At the HSEsol level, MgAl3GeN5 (Cmc21) shows a calculated band gap of 4.1 eV.
At the r2SCAN level, Ge3 Ti5 (P63/mcm) shows a bulk modulus of 139 GPa.
At the r2SCAN+rVV10 level, O3 Rh1 Sm1 (P21/m) shows an energy of formation of -2.4 eV/atom.
At the r2SCAN level, interstitial He in Y3Pt4 (R-3) shows a change of the cell's net moment with one He atom added of 0.00 μB.
According to r2SCAN, Ag5Fe4Ga3Se12 (P1) has a density of 5.47 g/cm³, an energy above competing phases of 34 meV/atom and a cohesive energy of 3.41 eV/atom.
At the r2SCAN level, Na26 Nb7 O32 Sc1 (P1) shows a bulk modulus of 74 GPa.
According to r2SCAN, O4 Ta1 Tl2 (I4/mmm) (remark: the magnetic order is undecided) has a net moment of 0.0 μB/atom.
According to r2SCAN+U, Ca2 K1 Li1 Mg2 Mn2 O24 P6 V2 (P1) (remark: the magnetic order is undecided) has a net moment of 0.1 μB/atom.